Calculated properties

Calculations on villiaumite (NaF) (+2% uniaxial strain along [110]) with PBE0@PBE yield a calculated min. direct gap of 8.936 eV. As measured, unstrained NaF (Fm-3m) has a band gap of 11.5 eV (approximate). With PBEsol+D3, we obtain for Sn3Zn2HgP6 (space group P-4m2, #115) (-1.5% biaxial strain in the (001) plane) (remark: doubtful: the gap is so narrow that the bands may be crossed or inverted) a calculated min. direct gap of 0.059 eV. With PBEsol, we obtain for Sn2HfSr3O9 (space group P4/mmm, #123) a calculated min. direct gap of 1.966 eV. With GW (G₀W₀@PBE), we obtain for FeNbSb half-Heusler a calculated min. direct gap of 0.851 eV.